Formula	Symmetry	Theory	Result
Li4MnTaO6	C2, No. 5	r2SCAN+U	mean combined spin moment of each Mn atom and the polarization it induces 4 Bohr magnetons
Zn2CoF6	R3, No. 146	r2SCAN+U	mean combined spin moment of each Co atom and the polarization it induces 3 Bohr magnetons
VRhP	P-62m, No. 189	r²SCAN	mean combined spin moment of each V atom and the polarization it induces 1.75 Bohr magnetons
Na3FeIn2O6	C2/m, No. 12	r2SCAN+U	mean combined spin moment of each Fe atom and the polarization it induces 5 Bohr magnetons
SrEu2SbBr3	P4/mmm, No. 123	r2SCAN+U	mean combined spin moment of each Eu atom and the polarization it induces 6.97 Bohr magnetons
LaCrMoO6	P-31c, No. 163	r2SCAN+U	mean combined spin moment of each Cr atom and the polarization it induces 3 Bohr magnetons
FeTiNbO6	P42nm, No. 102	r2SCAN+U	mean combined spin moment of each Fe atom and the polarization it induces 5 Bohr magnetons
C8H16Cl2CuHg2N8	P-1	r2SCAN+rVV10	mean combined spin moment of each Cu atom and the polarization it induces 1 Bohr magnetons